Simulation summary

Calculations on Rh(hfac)(CO)2 adsorbed on Rh(211) precovered with 5.6 NH per nm² (1.78 nm² cell, hfac: hexafluoroacetylacetonate) with RPBE//rev-vdW-DF2 (remark: the same calculation in rev-vdW-DF2 missed its lab check on clean surfaces) yield an adsorption energy ΔE_ads (exothermic negative) of 0.41 eV.